Simulation summary

When alpha-tin(II) tungstate (temperature: 900, bands: hse06, carriers: electrons, doping: 19) is calculated with AMSET without the carriers' screening of phonons (r2SCAN's bands fitted to HSE06's, with spin-orbit coupling), the S (AMSET, n<sub>e</sub> = 10¹⁹ cm⁻³, T = 900 K) is -507 μV K⁻¹, the (S²σ)_max (n-type, T = 900 K, AMSET) is 3.5 μW/(cm K²), the maximum n-type power factor along the best axis at 900 K (AMSET) is 6.6 μW/(cm K²), the best-to-worst-axis S²σ ratio at 900 K from AMSET, at the electron concentration that maximizes the best-axis S²σ is 75.0 and the ZT at optimal n-type doping (T = 900 K, assumed κ<sub>L</sub>) is 0.26.